First-principles data

At the HSE06+D3(BJ) level, Nb2Se (#129) (+2% biaxial (001) strain at constant perpendicular cell length) shows a computed electronic band gap of 0.00 eV.